Zn7MgSe8 [No. 216], interstitial C, an ordered alloy by r2SCAN meta-GGA → shortest C–Se bond length, q = +2 1.87 Å, shortest C–Se bond length, q = +1 1.76 Å, shortest C–Se bond length, q = 0 1.83 Å, shortest C–Se bond length, q = -1 1.89 Å